Simulation summary

| Compound | System | Method | Remark | Zr 3d5/2 chemical shift referenced to the substrate's own Zr 3d5/2 line [eV] |
|---|---|---|---|---|
| clean monoclinic ZrO2(-111) surface | surface Zr atom (bonded to 6 O, and to F of the adsorbate; 1.4 Å below the adsorbate-free surface's top heavy atom) beside intact adsorbed hexafluoroacetylacetone (enol), coverage 0.75 × 10¹⁴ cm⁻² | PBEsol ΔSCF on r²SCAN+rVV10 geometries | its lab check passed, but had no case like this; at best metastable, as a reacted form is lower; less sure for a transition metal in a compound | 0.15 |